Calculated properties

compound  space group  method  energy of mixing ΔE_mix (reference states: Cs2SrSn2S4 and Rb2SrSn2S4, both in space group C2/m) [meV/atom]
Sn2SrRbCsS4  Cm  DFT (LDA)  2.312